At the r²SCAN level, the point defect Rh_Mn^{×} in a sheet of Mn3RhTe8 (36 atoms/cell) shows an electron work function of 4.7 eV.

At the HSE level, Cu2Zn3(100) (space group Fdd2) (d_slab = 6.5 Å) (remark: doubtful: the cells may differ in a second way, such as a distortion that only some of them made, so their differences needn't come from the stated change) shows an electron work function of 4.7 eV.